Relaxed structures from a DFT study of Ge on Ga's site at the threading edge (a-type) dislocation in GaN (P63mc)

They can include metastable forms and reference structures, such as a clean host or a free molecule. Learned potentials proposed many of the starting structures, and made any amorphous part.

The defect in the dipole's cell (Ga339GeN340, charge +1), relaxed in r2SCAN:
680
Lattice="27.1075 0 -0.0001 1.6682 27.6389 -0.0003 0 0 10.3674" pbc="T T T"
Ga 19.481 0.195 0.001
Ga 22.84 0.233 0.001
Ga 16.119 0.285 0.002
Ga 26.24 0.383 0
Ga 12.716 0.483 0.001
Ga 2.541 0.556 -0.001
Ga 5.942 0.695 -0.001
Ga 9.313 0.669 0
Ga 21.157 13.882 -0.001
Ga 19.649 16.625 0.013
Ga 22.666 16.613 0.013
Ga 16.732 17.015 0.001
Ga 25.584 17.001 0
Ga 13.746 17.234 -0.001
Ga 18.429 19.781 0.012
Ga 23.884 19.761 0.009
Ga 26.875 19.941 -0.001
Ga 15.436 19.963 0.001
Ga 2.875 20.087 -0.001
Ga 12.34 20.104 0
Ga 24.734 22.543 0.004
Ga 17.553 22.576 0.006
Ga 28.119 22.724 0
Ga 14.186 22.767 0.001
Ga 10.89 22.88 -0.001
Ga 19.436 25.135 0.009
Ga 22.847 25.11 0.009
Ga 16.005 25.349 0.004
Ga 26.284 25.288 0.004
Ga 2.578 25.461 0.001
Ga 12.62 25.534 0.001
Ga 5.946 25.59 -0.001
Ga 9.281 25.62 0
Ge 21.162 19.116 0.075
Ga 21.128 22.325 0.051
N 21.16 19.347 1.797
N 18.025 8.425 1.945
N 21.158 8.38 1.945
N 24.296 8.43 1.944
N 14.929 8.562 1.944
N 27.402 8.574 1.942
N 3.317 8.8 1.933
N 11.913 8.777 1.936
N 6.133 9.197 1.883
N 9.095 9.175 1.887
N 19.625 11.174 1.937
N 22.693 11.173 1.937
N 16.585 11.305 1.938
N 25.738 11.305 1.937
N 1.624 11.539 1.935
N 13.597 11.53 1.937
N 4.559 11.832 1.919
N 10.666 11.818 1.921
N 7.617 11.944 1.914
N 21.158 13.918 1.927
N 18.142 14.029 1.931
N 24.177 14.02 1.929
N 15.176 14.289 1.938
N 27.146 14.285 1.937
N 3.019 14.527 1.932
N 12.201 14.523 1.933
N 6.07 14.662 1.929
N 9.157 14.66 1.93
N 19.669 16.702 1.921
N 22.647 16.689 1.919
N 16.754 17.041 1.941
N 25.563 17.025 1.938
N 1.454 17.247 1.938
N 13.76 17.256 1.94
N 4.512 17.387 1.938
N 7.613 17.435 1.938
N 10.709 17.391 1.939
N 18.426 19.785 1.94
N 23.886 19.765 1.937
N 15.424 19.977 1.941
N 26.888 19.952 1.939
N 2.88 20.089 1.943
N 12.335 20.108 1.945
N 6.031 20.167 1.945
N 9.193 20.175 1.945
N 19.482 0.166 1.968
N 22.835 0.2 1.967
N 16.127 0.253 1.969
N 26.235 0.345 1.963
N 12.723 0.449 1.967
N 2.537 0.52 1.964
N 9.316 0.644 1.97
N 5.942 0.671 1.97
N 17.841 2.915 1.961
N 21.153 2.887 1.96
N 24.483 2.946 1.96
N 14.5 3.031 1.963
N 0.75 3.085 1.96
N 11.097 3.233 1.968
N 4.169 3.273 1.966
N 7.635 3.445 1.98
N 19.528 5.624 1.954
N 22.787 5.631 1.954
N 16.265 5.695 1.956
N 26.068 5.716 1.955
N 12.963 5.847 1.961
N 2.287 5.878 1.959
N 9.56 6.121 1.972
N 5.704 6.151 1.97
N 21.136 22.279 2.012
N 17.556 22.544 1.971
N 24.735 22.511 1.968
N 14.186 22.748 1.961
N 28.121 22.7 1.958
N 4.33 22.834 1.955
N 7.614 22.893 1.955
N 10.889 22.865 1.957
N 19.444 25.099 1.98
N 22.842 25.075 1.979
N 26.279 25.25 1.967
N 16.013 25.314 1.969
N 2.574 25.427 1.962
N 12.625 25.508 1.965
N 5.944 25.564 1.962
N 9.281 25.597 1.963
Ga 19.491 2.021 2.592
Ga 16.149 2.107 2.592
Ga 22.827 2.051 2.591
Ga 26.2 2.184 2.591
Ga 12.76 2.297 2.594
Ga 2.497 2.36 2.593
Ga 5.927 2.532 2.596
Ga 9.335 2.507 2.597
Ga 21.158 4.731 2.589
Ga 17.879 4.759 2.589
Ga 24.446 4.787 2.589
Ga 0.663 4.92 2.589
Ga 14.578 4.874 2.589
Ga 4.057 5.111 2.593
Ga 11.203 5.075 2.594
Ga 7.644 5.313 2.633
Ga 16.429 7.534 2.591
Ga 19.576 7.462 2.59
Ga 22.743 7.468 2.59
Ga 25.899 7.552 2.59
Ga 1.902 7.699 2.59
Ga 13.33 7.674 2.591
Ga 4.911 7.912 2.589
Ga 10.318 7.888 2.591
Ga 21.159 10.209 2.59
Ga 18.066 10.257 2.591
Ga 24.255 10.261 2.59
Ga 15.017 10.4 2.59
Ga 27.311 10.41 2.588
Ga 3.197 10.639 2.584
Ga 12.028 10.62 2.585
Ga 6.113 10.985 2.582
Ga 9.112 10.969 2.583
Ga 19.62 12.989 2.589
Ga 22.696 12.988 2.589
Ga 16.583 13.133 2.588
Ga 25.739 13.131 2.587
Ga 1.609 13.379 2.584
Ga 13.61 13.373 2.585
Ga 4.58 13.641 2.586
Ga 10.643 13.631 2.586
Ga 7.614 13.742 2.585
Ga 21.155 15.709 2.593
Ga 18.112 15.837 2.591
Ga 24.204 15.826 2.59
Ga 15.18 16.131 2.588
Ga 27.141 16.124 2.587
Ga 3.025 16.352 2.588
Ga 12.193 16.351 2.588
Ga 6.075 16.479 2.587
Ga 9.149 16.479 2.588
Ga 19.671 18.5 2.569
Ga 22.642 18.483 2.568
Ga 16.84 18.886 2.594
Ga 25.471 18.866 2.592
Ga 1.376 19.08 2.589
Ga 13.833 19.091 2.59
Ga 4.477 19.215 2.587
Ga 10.744 19.22 2.588
Ga 7.613 19.263 2.587
Ga 19.18 21.523 2.594
Ga 23.112 21.497 2.594
Ga 15.79 21.786 2.586
Ga 26.508 21.756 2.585
Ga 2.714 21.913 2.586
Ga 12.497 21.935 2.587
Ga 5.987 21.998 2.587
Ga 9.241 22.006 2.587
Ga 21.139 24.172 2.594
Ga 24.612 24.346 2.593
Ga 17.671 24.384 2.593
Ga 28.028 24.529 2.59
Ga 14.27 24.585 2.591
Ga 4.29 24.669 2.589
Ga 7.618 24.731 2.589
Ga 10.93 24.703 2.59
Ga 22.829 26.945 2.593
Ga 19.459 26.971 2.593
Ga 26.236 27.092 2.592
Ga 16.052 27.162 2.593
Ga 2.538 27.263 2.592
Ga 5.934 27.409 2.591
Ga 9.291 27.446 2.592
Ga 12.65 27.357 2.592
Ga 7.607 8.457 2.713
N 21.158 4.746 4.547
N 17.882 4.774 4.548
N 24.444 4.806 4.546
N 0.656 4.943 4.547
N 14.584 4.892 4.55
N 16.438 7.53 4.536
N 19.579 7.465 4.537
N 22.741 7.473 4.537
N 25.89 7.552 4.534
N 1.881 7.69 4.528
N 13.349 7.662 4.531
N 4.873 7.886 4.518
N 10.352 7.861 4.521
N 7.605 8.16 4.506
N 18.062 10.248 4.531
N 21.159 10.205 4.531
N 24.258 10.254 4.53
N 15.012 10.383 4.53
N 27.316 10.395 4.529
N 3.204 10.62 4.524
N 12.02 10.6 4.526
N 6.127 10.943 4.5
N 9.097 10.925 4.502
N 19.614 12.981 4.525
N 22.7 12.981 4.525
N 16.571 13.117 4.527
N 25.75 13.116 4.525
N 1.622 13.359 4.527
N 13.596 13.351 4.529
N 4.594 13.619 4.518
N 10.628 13.607 4.52
N 7.613 13.722 4.514
N 21.154 15.7 4.517
N 18.106 15.825 4.52
N 24.209 15.814 4.519
N 15.175 16.11 4.531
N 27.146 16.105 4.529
N 3.032 16.336 4.528
N 12.186 16.333 4.53
N 6.078 16.467 4.526
N 9.146 16.465 4.527
N 19.686 18.477 4.474
N 22.628 18.458 4.471
N 25.452 18.844 4.53
N 16.86 18.863 4.533
N 1.367 19.067 4.536
N 13.843 19.077 4.538
N 4.474 19.209 4.536
N 10.747 19.213 4.537
N 7.613 19.259 4.536
N 2.705 21.924 4.549
N 5.985 22.008 4.546
N 9.244 22.015 4.547
N 19.491 2.041 4.556
N 16.148 2.13 4.556
N 22.829 2.075 4.554
N 26.199 2.215 4.552
N 12.758 2.326 4.559
N 2.496 2.393 4.557
N 9.332 2.529 4.567
N 5.928 2.555 4.567
N 4.051 5.137 4.557
N 11.208 5.099 4.559
N 7.64 5.324 4.591
N 19.207 21.52 4.575
N 23.079 21.493 4.573
N 15.808 21.79 4.558
N 26.489 21.763 4.556
N 12.507 21.942 4.55
N 21.138 24.19 4.575
N 17.674 24.406 4.564
N 24.607 24.369 4.562
N 14.272 24.606 4.557
N 28.024 24.556 4.555
N 4.289 24.692 4.553
N 10.932 24.722 4.554
N 7.619 24.75 4.552
N 19.457 26.992 4.564
N 22.831 26.966 4.563
N 26.237 27.122 4.557
N 16.049 27.19 4.56
N 2.539 27.296 4.555
N 5.936 27.437 4.557
N 12.648 27.382 4.56
N 9.291 27.469 4.559
Ga 19.481 0.195 5.185
Ga 22.841 0.234 5.184
Ga 16.119 0.286 5.185
Ga 26.24 0.383 5.184
Ga 12.716 0.483 5.184
Ga 2.541 0.556 5.183
Ga 5.942 0.696 5.183
Ga 9.313 0.669 5.184
Ga 17.84 2.938 5.181
Ga 21.155 2.91 5.181
Ga 24.486 2.974 5.18
Ga 0.752 3.117 5.18
Ga 14.497 3.059 5.18
Ga 4.17 3.308 5.179
Ga 11.094 3.266 5.18
Ga 7.634 3.458 5.182
Ga 19.53 5.632 5.178
Ga 22.787 5.641 5.178
Ga 16.268 5.703 5.177
Ga 26.065 5.728 5.175
Ga 2.281 5.89 5.17
Ga 12.968 5.856 5.172
Ga 9.556 6.144 5.168
Ga 5.706 6.181 5.167
Ga 18.025 8.415 5.18
Ga 21.158 8.374 5.18
Ga 24.297 8.422 5.179
Ga 14.932 8.545 5.18
Ga 27.4 8.559 5.178
Ga 3.309 8.777 5.176
Ga 11.919 8.753 5.178
Ga 6.163 9.14 5.154
Ga 9.061 9.116 5.157
Ga 19.62 11.156 5.181
Ga 22.698 11.156 5.181
Ga 16.572 11.283 5.181
Ga 25.751 11.284 5.179
Ga 1.637 11.514 5.176
Ga 13.583 11.503 5.177
Ga 4.58 11.802 5.171
Ga 10.644 11.787 5.172
Ga 7.616 11.918 5.17
Ga 21.157 13.891 5.183
Ga 18.125 14.002 5.182
Ga 24.194 13.995 5.182
Ga 15.155 14.26 5.178
Ga 27.167 14.258 5.177
Ga 3.039 14.503 5.178
Ga 12.181 14.498 5.178
Ga 6.078 14.645 5.176
Ga 9.148 14.643 5.177
Ga 19.657 16.671 5.177
Ga 22.658 16.659 5.176
Ga 16.735 17.016 5.182
Ga 25.582 17.001 5.181
Ga 1.467 17.228 5.182
Ga 13.747 17.235 5.183
Ga 4.52 17.375 5.181
Ga 7.612 17.427 5.18
Ga 10.701 17.378 5.182
Ga 23.869 19.738 5.181
Ga 18.444 19.758 5.183
Ga 26.877 19.943 5.186
Ga 15.434 19.965 5.187
Ga 2.877 20.088 5.183
Ga 12.338 20.104 5.184
Ga 6.03 20.17 5.182
Ga 9.194 20.176 5.182
Ga 21.127 22.339 5.235
Ga 24.732 22.539 5.195
Ga 17.555 22.572 5.196
Ga 28.119 22.725 5.184
Ga 14.186 22.768 5.185
Ga 4.33 22.854 5.182
Ga 7.614 22.909 5.182
Ga 10.89 22.881 5.183
Ga 19.434 25.137 5.192
Ga 22.849 25.112 5.192
Ga 16.006 25.348 5.188
Ga 26.284 25.287 5.188
Ga 2.578 25.461 5.185
Ga 12.62 25.535 5.184
Ga 5.946 25.591 5.183
Ga 9.281 25.62 5.183
Ga 21.162 19.205 5.31
N 26.235 0.345 7.147
N 2.537 0.519 7.148
N 17.84 2.916 7.145
N 21.153 2.888 7.144
N 24.483 2.947 7.143
N 14.5 3.032 7.147
N 0.75 3.085 7.144
N 4.169 3.273 7.15
N 19.528 5.624 7.138
N 22.787 5.631 7.138
N 16.265 5.696 7.14
N 26.068 5.716 7.139
N 12.963 5.847 7.145
N 2.287 5.878 7.142
N 18.025 8.425 7.129
N 21.158 8.38 7.129
N 24.296 8.431 7.128
N 14.929 8.562 7.128
N 27.402 8.574 7.126
N 3.317 8.8 7.116
N 11.913 8.777 7.119
N 6.133 9.197 7.067
N 9.095 9.175 7.07
N 19.625 11.174 7.121
N 22.693 11.173 7.12
N 16.585 11.305 7.122
N 25.738 11.305 7.12
N 1.624 11.538 7.119
N 13.597 11.53 7.12
N 4.559 11.832 7.102
N 10.666 11.818 7.104
N 7.617 11.944 7.098
N 21.158 13.918 7.113
N 18.142 14.03 7.116
N 24.177 14.021 7.115
N 15.175 14.288 7.122
N 27.147 14.284 7.12
N 3.019 14.527 7.116
N 12.201 14.523 7.117
N 6.07 14.662 7.113
N 9.157 14.66 7.113
N 19.671 16.711 7.101
N 22.646 16.696 7.099
N 16.75 17.04 7.123
N 25.567 17.023 7.121
N 1.455 17.246 7.122
N 13.759 17.256 7.124
N 4.513 17.387 7.122
N 7.613 17.435 7.122
N 10.709 17.391 7.122
N 21.163 19.466 7.11
N 18.417 19.778 7.118
N 23.898 19.756 7.115
N 15.421 19.977 7.128
N 26.891 19.952 7.125
N 2.881 20.089 7.127
N 12.334 20.108 7.129
N 6.031 20.167 7.129
N 9.193 20.175 7.129
N 14.187 22.747 7.145
N 28.118 22.699 7.143
N 4.329 22.834 7.139
N 7.614 22.893 7.139
N 10.89 22.865 7.141
N 2.574 25.426 7.145
N 12.625 25.508 7.149
N 5.943 25.564 7.146
N 9.282 25.597 7.147
N 19.482 0.168 7.152
N 22.836 0.202 7.151
N 16.126 0.255 7.152
N 12.723 0.449 7.151
N 9.317 0.644 7.154
N 5.942 0.671 7.153
N 11.097 3.233 7.151
N 7.635 3.445 7.164
N 9.56 6.121 7.156
N 5.704 6.151 7.154
N 21.134 22.311 7.191
N 17.563 22.54 7.159
N 24.725 22.505 7.157
N 19.442 25.106 7.163
N 22.843 25.081 7.163
N 26.277 25.248 7.151
N 16.014 25.313 7.153
Ga 19.696 18.515 7.721
Ga 22.619 18.495 7.72
Ga 19.491 2.022 7.775
Ga 16.148 2.108 7.775
Ga 22.828 2.052 7.774
Ga 26.2 2.184 7.775
Ga 12.76 2.297 7.777
Ga 2.496 2.36 7.777
Ga 5.927 2.532 7.78
Ga 9.335 2.507 7.781
Ga 21.158 4.731 7.773
Ga 17.879 4.76 7.773
Ga 24.446 4.788 7.772
Ga 0.663 4.92 7.772
Ga 14.578 4.875 7.773
Ga 4.057 5.111 7.777
Ga 11.203 5.075 7.778
Ga 7.644 5.312 7.816
Ga 16.429 7.534 7.774
Ga 19.576 7.462 7.774
Ga 22.743 7.469 7.773
Ga 25.899 7.552 7.773
Ga 1.902 7.699 7.773
Ga 13.33 7.674 7.775
Ga 4.911 7.912 7.772
Ga 10.318 7.888 7.775
Ga 21.159 10.209 7.773
Ga 18.066 10.257 7.774
Ga 24.255 10.261 7.773
Ga 15.017 10.4 7.773
Ga 27.311 10.41 7.772
Ga 3.197 10.638 7.767
Ga 12.028 10.62 7.769
Ga 6.113 10.984 7.766
Ga 9.112 10.969 7.767
Ga 19.62 12.989 7.771
Ga 22.696 12.988 7.771
Ga 16.583 13.134 7.77
Ga 25.739 13.132 7.769
Ga 1.609 13.379 7.768
Ga 13.61 13.373 7.769
Ga 4.58 13.641 7.769
Ga 10.642 13.631 7.77
Ga 7.614 13.742 7.769
Ga 21.155 15.714 7.761
Ga 18.116 15.843 7.762
Ga 24.201 15.831 7.762
Ga 15.179 16.13 7.77
Ga 27.142 16.123 7.769
Ga 3.025 16.352 7.771
Ga 12.193 16.351 7.772
Ga 6.075 16.479 7.771
Ga 9.149 16.479 7.771
Ga 16.842 18.884 7.771
Ga 25.471 18.863 7.77
Ga 1.378 19.079 7.772
Ga 13.833 19.091 7.773
Ga 4.478 19.215 7.771
Ga 10.743 19.22 7.772
Ga 7.613 19.263 7.771
Ga 19.207 21.505 7.762
Ga 23.077 21.474 7.761
Ga 15.795 21.785 7.768
Ga 26.502 21.754 7.766
Ga 2.713 21.913 7.769
Ga 12.499 21.935 7.77
Ga 5.987 21.998 7.77
Ga 9.241 22.006 7.771
Ga 21.139 24.185 7.779
Ga 24.607 24.341 7.774
Ga 17.674 24.381 7.775
Ga 28.027 24.529 7.773
Ga 14.271 24.584 7.774
Ga 4.29 24.668 7.773
Ga 7.618 24.731 7.773
Ga 10.93 24.703 7.774
Ga 22.831 26.948 7.776
Ga 19.458 26.974 7.777
Ga 26.236 27.091 7.775
Ga 16.052 27.162 7.776
Ga 2.538 27.263 7.775
Ga 5.934 27.409 7.775
Ga 9.291 27.446 7.776
Ga 12.651 27.356 7.776
Ga 7.607 8.457 7.897
N 19.491 2.04 9.739
N 16.148 2.129 9.74
N 22.829 2.075 9.738
N 26.199 2.215 9.736
N 12.758 2.326 9.742
N 2.496 2.393 9.74
N 21.158 4.746 9.731
N 17.882 4.774 9.732
N 24.443 4.806 9.73
N 0.656 4.942 9.731
N 14.584 4.891 9.734
N 4.051 5.137 9.74
N 11.208 5.099 9.742
N 16.437 7.53 9.72
N 19.579 7.465 9.721
N 22.741 7.473 9.72
N 25.891 7.552 9.718
N 1.881 7.69 9.712
N 13.349 7.662 9.715
N 4.873 7.886 9.701
N 10.352 7.861 9.704
N 7.605 8.16 9.69
N 18.062 10.248 9.715
N 21.159 10.206 9.715
N 24.259 10.254 9.714
N 15.011 10.383 9.714
N 27.316 10.395 9.712
N 3.204 10.62 9.707
N 12.02 10.6 9.71
N 6.127 10.943 9.684
N 9.097 10.925 9.686
N 19.613 12.98 9.708
N 22.702 12.98 9.708
N 16.568 13.116 9.709
N 25.753 13.116 9.708
N 1.623 13.359 9.711
N 13.596 13.351 9.712
N 4.594 13.619 9.702
N 10.628 13.607 9.704
N 7.613 13.721 9.698
N 21.154 15.698 9.695
N 18.101 15.825 9.697
N 24.214 15.814 9.696
N 15.175 16.11 9.715
N 27.145 16.105 9.713
N 3.032 16.335 9.712
N 12.186 16.333 9.713
N 6.078 16.467 9.71
N 9.146 16.465 9.711
N 19.69 18.472 9.673
N 22.624 18.453 9.671
N 25.439 18.842 9.714
N 16.873 18.861 9.717
N 1.364 19.066 9.72
N 13.846 19.076 9.721
N 4.473 19.209 9.72
N 10.748 19.213 9.721
N 7.613 19.259 9.72
N 15.81 21.789 9.741
N 26.486 21.761 9.739
N 2.704 21.923 9.733
N 12.508 21.941 9.734
N 5.985 22.008 9.73
N 9.244 22.014 9.731
N 17.675 24.406 9.746
N 24.605 24.37 9.744
N 14.273 24.605 9.741
N 28.023 24.555 9.738
N 4.289 24.692 9.736
N 7.619 24.75 9.736
N 10.932 24.721 9.737
N 19.457 26.99 9.748
N 22.83 26.965 9.747
N 26.236 27.122 9.74
N 16.05 27.19 9.743
N 2.539 27.296 9.739
N 5.936 27.436 9.741
N 12.648 27.382 9.743
N 9.291 27.469 9.742
N 9.332 2.529 9.751
N 5.928 2.555 9.75
N 7.64 5.324 9.775
N 19.21 21.512 9.753
N 23.074 21.483 9.75
N 21.138 24.183 9.764
Ga 6.163 9.14 10.338
Ga 9.061 9.116 10.34
Ga 17.84 2.937 10.365
Ga 21.155 2.91 10.365
Ga 24.486 2.974 10.364
Ga 0.752 3.117 10.363
Ga 14.497 3.058 10.364
Ga 4.17 3.308 10.363
Ga 11.094 3.266 10.364
Ga 7.634 3.457 10.365
Ga 19.53 5.632 10.362
Ga 22.787 5.641 10.361
Ga 16.268 5.703 10.36
Ga 26.065 5.728 10.359
Ga 2.281 5.89 10.353
Ga 12.968 5.856 10.355
Ga 9.556 6.144 10.352
Ga 5.706 6.181 10.351
Ga 18.025 8.415 10.364
Ga 21.158 8.373 10.363
Ga 24.297 8.422 10.363
Ga 14.931 8.544 10.364
Ga 27.4 8.559 10.362
Ga 3.309 8.777 10.36
Ga 11.919 8.752 10.362
Ga 19.619 11.154 10.365
Ga 22.698 11.154 10.365
Ga 16.572 11.282 10.364
Ga 25.752 11.283 10.363
Ga 1.637 11.514 10.36
Ga 13.583 11.503 10.361
Ga 4.58 11.802 10.355
Ga 10.644 11.787 10.356
Ga 7.616 11.918 10.353
Ga 18.121 13.997 10.366
Ga 24.198 13.989 10.365
Ga 15.153 14.26 10.363
Ga 27.169 14.258 10.362
Ga 3.039 14.503 10.361
Ga 12.18 14.498 10.362
Ga 6.078 14.645 10.36
Ga 9.148 14.643 10.361
Ga 1.467 17.227 10.366
Ga 4.52 17.375 10.365
Ga 7.612 17.427 10.364
Ga 10.701 17.378 10.365
Ga 6.03 20.169 10.365
Ga 9.194 20.175 10.366
Ga 4.33 22.854 10.366
Ga 7.614 22.909 10.365
